At the GGA-PBEsol level, an As dopant on a B site in zinc-blende BP [#216] (defect charge +1, spin magnetic moment 1 μ_B) (remark: from a small supercell, whose images affect the defect strongly) shows an As-P bond length (3 nearest P atoms) of 2.25 Å, a longitudinal force constant Φ_L(As–P) for the 3 P atoms nearest to As of 10.8 eV/Å², an As–P distance (4th nearest P atom) of 2.26 Å and an As–P stretching force constant for the 4th nearest P atom of 11.6 eV/Å².

According to GGA-PBEsol, an As dopant on an Al site in zinc-blende AlP (q = +2) has an As-P bond length (4 nearest P atoms) of 2.36 Å and a longitudinal force constant Φ_L(As–P) for the 4 P atoms nearest to As of 5.8 eV/Å².